Task: estimate the r2SCAN result for Na₂La₂Si₃O₁₀ (space group I4/mmm) ((001) plane strained biaxially by -2.4%, remaining dimensions unchanged).
Answer: average nearest-neighbor distance ⟨d_NN⟩ 1.863 Å, minimum distance from Na to its nearest neighbors 2.228 Å and longest Na–neighbour distance in the first coordination sphere 2.446 Å

Q: What does PBEsol give for GeSi₂C₂Sn (space group Imm2) (+1% strain along [010], no Poisson relaxation)?
A: The average nearest-neighbor distance ⟨d_NN⟩ is 2.050 Å, the minimum distance from Ge to its nearest neighbors is 2.472 Å and the longest Ge–neighbour distance in the first coordination sphere is 2.472 Å.

Task: estimate the PBE result for Al₃As₂Sb (space group Imm2) (+2.25% [100]/[001] shear strain).
Answer: average nearest-neighbor distance ⟨d_NN⟩ 2.513 Å, minimum distance from As to its nearest neighbors 2.487 Å and longest As–neighbour distance in the first coordination sphere 2.524 Å

Q: What does PBEsol give for an ultrathin sheet of Sn₄S₃Se (isotropic in-plane strain of +0.75%)?
A: The average nearest-neighbor distance ⟨d_NN⟩ is 2.622 Å, the thickness t measured between outermost atomic centres is 8.286 Å, the minimum distance from Sn to its nearest neighbors is 2.578 Å and the longest Sn–neighbour distance in the first coordination sphere is 3.084 Å.

Task: estimate the PBEsol result for Mg₁₀TlAs (space group Amm2) (constrained to the Mg₁₀AlAs lattice).
Answer: average nearest-neighbor distance ⟨d_NN⟩ 3.014 Å and average nearest-neighbor distance at the 12-coordinate Tl site 3.132 Å

Q: What does LDA give for Pb₂TiVS₆ (space group Pmm2) ((001) plane strained biaxially by +1.6%, remaining dimensions unchanged)?
A: The average nearest-neighbor distance ⟨d_NN⟩ is 2.355 Å, the minimum distance from V to its nearest neighbors is 2.054 Å and the longest V–neighbour distance in the first coordination sphere is 2.054 Å.

Q: What does PBE+D3(BJ) give for ReSSe (space group P-3m1) (+2% biaxial strain in the (0001) plane, other dimensions held)?
A: The average nearest-neighbor distance ⟨d_NN⟩ is 2.437 Å, the minimum distance from Se to its nearest neighbors is 2.580 Å and the longest Se–neighbour distance in the first coordination sphere is 2.580 Å.

Q: What does r2SCAN give for an ultrathin sheet of Sc₆SSe₄Te₄?
A: The average nearest-neighbor distance ⟨d_NN⟩ is 2.739 Å, the thickness t measured between outermost atomic centres is 6.656 Å, the length of lattice vector a is 6.841 Å, the lattice parameter b is 11.85 Å and the average nearest-neighbor distance at the 6-coordinate Sc site is 2.795 Å.

Q: What does PBE give for PdNi₃Ge₄ (space group Pm) (-2.4% strain along [100], no Poisson relaxation)?
A: The average nearest-neighbor distance ⟨d_NN⟩ is 2.380 Å, the minimum distance from Ni to its nearest neighbors is 2.315 Å and the longest Ni–neighbour distance in the first coordination sphere is 2.885 Å.

Task: estimate the PBEsol result for Mn₂Co₃Ni₃ (space group Pmm2) (+4.5% [100]/[001] shear strain).
Answer: average nearest-neighbor distance ⟨d_NN⟩ 2.399 Å, minimum distance from Ni to its nearest neighbors 2.409 Å and longest Ni–neighbour distance in the first coordination sphere 2.513 Å

Task: estimate the PBE result for an ultrathin sheet of Ge₂PtS₃Se₃ (isotropic in-plane strain of +0.5%).
Answer: average nearest-neighbor distance ⟨d_NN⟩ 2.452 Å, thickness t measured between outermost atomic centres 3.068 Å, minimum distance from Ge to its nearest neighbors 2.415 Å and longest Ge–neighbour distance in the first coordination sphere 2.585 Å

Task: estimate the r2SCAN result for Ta5V2C6Si (space group R3m) (+3% biaxial strain in the (0001) plane, other dimensions held).
Answer: average nearest-neighbor distance ⟨d_NN⟩ 2.237 Å, minimum distance from Si to its nearest neighbors 2.845 Å and longest Si–neighbour distance in the first coordination sphere 3.200 Å

Task: estimate the PBE result for SnHfO₄ (space group Cmmm) (constrained to the SnGeO₄ lattice).
Answer: average nearest-neighbor distance ⟨d_NN⟩ 1.994 Å and average nearest-neighbor distance at the 6-coordinate Hf site 2.018 Å

Q: What does PBEsol give for WMo (space group Cmmm) (+4.5% shear strain between [100] and [001])?
A: The average nearest-neighbor distance ⟨d_NN⟩ is 2.660 Å, the minimum distance from W to its nearest neighbors is 2.660 Å and the longest W–neighbour distance in the first coordination sphere is 2.776 Å.

Task: estimate the LDA result for Sr₃ZrTi₂O₉ (space group P3̄m1) (+3% strain along [0001], no Poisson relaxation).
Answer: average nearest-neighbor distance ⟨d_NN⟩ 2.112 Å, minimum distance from Sr to its nearest neighbors 2.729 Å and longest Sr–neighbour distance in the first coordination sphere 3.006 Å

Task: estimate the PBEsol result for an ultrathin sheet of TiSSe.
Answer: average nearest-neighbor distance ⟨d_NN⟩ 2.441 Å, thickness t measured between outermost atomic centres 2.971 Å, length of lattice vector a 3.410 Å and average nearest-neighbor distance at the 6-coordinate Ti site 2.469 Å

Q: What does PBEsol give for InBBi2 (space group R3m) (on the lattice of InBSb2)?
A: The average nearest-neighbor distance ⟨d_NN⟩ is 2.440 Å and the Bi-site bond distance averaged over the first neighbor shell is 2.397 Å.

Q: What does PBEsol give for CrVO4-type FeVO₄ (+1.5% [010]/[001] shear strain)?
A: The average nearest-neighbor distance ⟨d_NN⟩ is 1.750 Å, the minimum distance from V to its nearest neighbors is 1.676 Å and the longest V–neighbour distance in the first coordination sphere is 1.771 Å.

Q: What does PBE give for a sheet of VSe2 (on the lattice of SnSe2)?
A: The average nearest-neighbor distance ⟨d_NN⟩ is 2.594 Å, the thickness t measured between outermost atomic centres is 2.652 Å and the average nearest-neighbor distance at the 6-coordinate V site is 2.594 Å.

Task: estimate the PBE result for ZrTiO₄ (space group Cmmm) ((001) plane strained biaxially by +2%, remaining dimensions unchanged).
Answer: average nearest-neighbor distance ⟨d_NN⟩ 2.036 Å, minimum distance from Ti to its nearest neighbors 2.021 Å and longest Ti–neighbour distance in the first coordination sphere 2.027 Å

Task: estimate the PBEsol result for Ag₆Al₅GaO₁₂ (space group P3̄1m) (constrained to the Ag₆Al₅InO₁₂ lattice).
Answer: average nearest-neighbor distance ⟨d_NN⟩ 1.984 Å and average nearest-neighbor distance at the 6-coordinate Ga site 2.007 Å

Task: estimate the PBE+D3(BJ) result for MgPbCl₂Br₂ (space group Cm) (constrained to the MgCdCl₂Br₂ lattice).
Answer: average nearest-neighbor distance ⟨d_NN⟩ 2.608 Å and average nearest-neighbor distance at the 6-coordinate Pb site 2.882 Å

Task: estimate the PBE result for CoNiGeSi (space group P2₁/m) (+2.25% strain along [001], no Poisson relaxation).
Answer: average nearest-neighbor distance ⟨d_NN⟩ 2.322 Å, minimum distance from Si to its nearest neighbors 2.268 Å and longest Si–neighbour distance in the first coordination sphere 2.403 Å

Q: What does PBEsol give for BaBr₂ (space group P6̄2m) (constrained to the BaCl₂ lattice)?
A: The average nearest-neighbor distance ⟨d_NN⟩ is 3.114 Å and the Br-site bond distance averaged over the first neighbor shell is 3.364 Å.

Q: What does PBE+D3(BJ) give for β-PbO (+2.25% [001]/[100] shear strain)?
A: The average nearest-neighbor distance ⟨d_NN⟩ is 2.262 Å, the minimum distance from Pb to its nearest neighbors is 2.262 Å and the longest Pb–neighbour distance in the first coordination sphere is 2.502 Å.

Q: What does PBE give for CsAlH₄ (space group I4̄m2) (constrained to the RbAlH₄ lattice)?
A: The average nearest-neighbor distance ⟨d_NN⟩ is 1.858 Å and the average nearest-neighbor distance at the 8-coordinate Cs site is 3.085 Å.

Task: estimate the r2SCAN result for HgPbO3 (space group R32) (+2% biaxial strain in the (0001) plane, other dimensions held).
Answer: average nearest-neighbor distance ⟨d_NN⟩ 2.239 Å, minimum distance from Hg to its nearest neighbors 2.296 Å and longest Hg–neighbour distance in the first coordination sphere 2.296 Å

Q: What does PBE give for AgAl₃ (space group P4/mmm) (constrained to the CoAl₃ lattice)?
A: The average nearest-neighbor distance ⟨d_NN⟩ is 2.703 Å and the average nearest-neighbor distance at the 12-coordinate Ag site is 2.719 Å.

Q: What does PBE give for NiCo₂SiGe (space group P6̄m2) ((0001) plane strained biaxially by +3%, remaining dimensions unchanged)?
A: The average nearest-neighbor distance ⟨d_NN⟩ is 2.389 Å, the minimum distance from Ge to its nearest neighbors is 2.491 Å and the longest Ge–neighbour distance in the first coordination sphere is 2.571 Å.

Task: estimate the PBE result for wurtzite GaP (space group P6₃mc) (+2.4% strain along [112̄0], no Poisson relaxation).
Answer: average nearest-neighbor distance ⟨d_NN⟩ 2.393 Å, minimum distance from P to its nearest neighbors 2.393 Å and longest P–neighbour distance in the first coordination sphere 2.409 Å

Q: What does r2SCAN give for an ultrathin sheet of VWSe₄ (constrained to the NbWSe₄ lattice)?
A: The average nearest-neighbor distance ⟨d_NN⟩ is 2.517 Å, the thickness t measured between outermost atomic centres is 3.176 Å and the average nearest-neighbor distance at the 6-coordinate V site is 2.512 Å.

Q: What does PBEsol give for PtCu2Al (space group R-3m) (on the lattice of NiCu2Al)?
A: The average nearest-neighbor distance ⟨d_NN⟩ is 2.491 Å and the average nearest-neighbor distance at the 12-coordinate Pt site is 2.602 Å.